a free-standing (111) film of 5 cation layers cut from cubic P-43m ZrO2, with 2 × (O replaced by NH) on each face per 45 Å² cell
functional: one-shot HSE06 on r2SCAN+rVV10 orbitals and geometries
remark: not checked against measurements; the film left that phase as it relaxed, and what it became depends on the search
excess energy per surface area (mean of both faces, relative to the crystal and free NH3 and H2O at 0 K): 1.728 J/m²
energy relative to the bulk monoclinic (P21/c) phase and free NH3 and H2O at 0 K: 613.2 meV per cation

polar o-phase (Pca21) Hf0.5Zr0.5O2 (111) film with 5 layers of metal ions and vacuum on both sides, polar axis c, Hf and Zr in alternate planes, at +3% biaxial strain, with 1 × (OH⁻ added on the positive face and H⁺ added on the negative face) per 48 Å² cell
functional: PBEsol on r2SCAN+rVV10 geometries
remark: not checked against measurements; includes the effect of the field from its faces' net charge
excess energy per surface area (mean of both faces, relative to the equally strained crystal and free H2O at 0 K): 1.099 J/m²
energy relative to the bulk monoclinic (P21/c) phase without strain and free H2O at 0 K: 448.4 meV per cation
energy change from the bare film (per pair of charges put on the faces, taking up H2O, negative if favorable): -1.530 eV

slab model of the tetragonal HfO2 (001) surface (P42/nmc, free-standing, 6 cation layers), indexed on a 3.6 × 3.6 × 5.2 Å cell, with 1 H2O taken up on each face per 25 Å² cell
functional: LDA on r2SCAN+rVV10 geometries
remark: not checked against measurements; the film left that phase as it relaxed, and what it became depends on the search
excess energy per surface area (mean of both faces, relative to the crystal and free H2O at 0 K): 0.078 J/m²
energy relative to the bulk monoclinic (P21/c) phase and free H2O at 0 K: 135.2 meV per cation